PET-MAD, by classical dynamics predicts that RbLiIn2O4 (space group R3m) (element: Li, temperature: 600, vacancies: 2) (remark: an upper limit) has a log10 Li self-diffusivity (or upper limit) in MD simulations with a universal machine-learned force field at T = 600 K and 2% Li-site vacancy concentration of -5.39 cm²/s and a log10 partial ionic conductivity of lithium at 600 K with 2% of Li sites unoccupied (MD with a universal ML force field, value or upper bound) of -0.95 S/cm.